Computed values

substitutional fluorine impurity (F_O) in amorphous In-Ga-Zn-O of composition In:Ga:Zn = 1:3:2, on the oxygen site formerly bound to gallium at 1.84 and 2.01 Å and to zinc at 1.98 and 2.16 Å, Fermi energy at the conduction band edge, with respect to ½F2 and ½O2 by r2SCAN meta-GGA (remark: a learned potential made the glass; not checked against measurements; one site in one model) → ΔEf (charge +1) -0.36 eV, ΔEf (charge -1) 1.14 eV
F-doped amorphous In-Ga-O (one F_O, In:Ga = 1:5), at an O site with original Ga–O bond lengths of 1.83, 1.95 and 1.95 Å, EF at the CBM, referenced to ½F2 and ½O2 by DD-PBE0 (remark: a learned potential made the glass; not checked against measurements; one site in one model) → ΔEf (charge +1) -0.07 eV, ΔEf (charge -1) 0.30 eV